Compound; System; Functional; Remark; Minimum bond length from adsorbed-species carbon to surface ruthenium [Å]; max. C-C bond length (adsorbate) [Å]; C–H bond length in the adsorbate [Å]
CCHC adsorbed on Ru(0001) with a precoverage of 3.9 CN nm⁻²; 1.02 nm² cell; rev-vdW-DF2; the layer rearranges into a higher form than its reference, and a lower one may exist; 1.98; 1.46; 1.10